Simulation summary

r2SCAN predicts that the Ti_Ru–P_Ru defect pair in Ru (ruthenium metal) (space group P6₃/mmc) (supercell size: 96 sites) (remark: not checked against measurements; the interaction reaches far, so further shells and periodic images may matter; only an order of magnitude, with no vibrational entropy) has a log₁₀ K_pair at 100 °C (dilute-limit equilibrium ratio of pair concentration to the product of isolated-solute concentrations, all per host atom) of 3.8 and a log₁₀ K_pair at 400 °C (dilute-limit equilibrium ratio of pair concentration to the product of isolated-solute concentrations, all per host atom) of 2.5. PBEsol on rescaled r2SCAN geometries predicts that the Ni_Cu-H_i pair in Cu (copper) (space group Fm3̄m) (supercell size: 108 sites) (remark: not checked against measurements; only an order of magnitude, with no vibrational entropy) has a log₁₀ K_pair at 100 °C (dilute-limit equilibrium ratio of pair concentration to the product of isolated-solute concentrations, all per host atom) of 3.2 and a log₁₀ K_pair at 400 °C (dilute-limit equilibrium ratio of pair concentration to the product of isolated-solute concentrations, all per host atom) of 2.2. PBEsol on rescaled r2SCAN geometries gives the Ru_Mo-O_i pair in Mo (molybdenum) (space group Im3̄m) (supercell size: 108 sites) (remark: not checked against measurements; the interaction reaches far, so further shells and periodic images may matter; only an order of magnitude, with no vibrational entropy) a log₁₀ K_pair at 100 °C (dilute-limit equilibrium ratio of pair concentration to the product of isolated-solute concentrations, all per host atom) of 4.0 and a log₁₀ K_pair at 400 °C (dilute-limit equilibrium ratio of pair concentration to the product of isolated-solute concentrations, all per host atom) of 2.8. r2SCAN predicts that the Cu_Rh-C_i pair in Rh (rhodium metal) (space group Fm3̄m) (supercell size: 108 sites) (remark: not checked against measurements; only an order of magnitude, with no vibrational entropy) has a log₁₀ K_pair at 100 °C (dilute-limit equilibrium ratio of pair concentration to the product of isolated-solute concentrations, all per host atom) of 3.0 and a log₁₀ K_pair at 400 °C (dilute-limit equilibrium ratio of pair concentration to the product of isolated-solute concentrations, all per host atom) of 2.2.